Calculated properties

amorphous HfO2 with 6.7 F atoms/nm², surface Hf atom (bonded to 3 O and 3 F, and to O of the adsorbate; 2.5 Å below the adsorbate-free surface's top heavy atom) beside reacted acetic acid (split into C2H3O2 (on Hf) and H (on O)), coverage = 0.84/nm2
functional: PBEsol ΔSCF on r²SCAN+rVV10 geometries
remark: its lab check passed, but had no case like this; one small patch, and a learned potential made the glass; the surface is metastable, as it has a lower form; other products may be lower; less sure for a transition metal in a compound
hafnium 4f7/2 core-electron binding energy shift (ΔCEBE) from the same level in the substrate: 0.92 eV